First-principles data

- an As vacancy with added H near the interface of Al2O3 on Ga-terminated GaAs(001), 1.7 Å into the GaAs from interface 1, the upper cation-terminated (001) face of GaAs against Al2O3: DFT-HSE06 (remark: one site in one model) net spin moment (charge state -1) 1 μB, length of the H atom's shortest bond, to Ga (charge state -1) 1.551 Å, intrinsic atomic orbital (IAO) charge of the H atom (charge state -1) -0.13 e, largest Hirshfeld spin of one atom, on Ga (charge state -1) 0.19 μB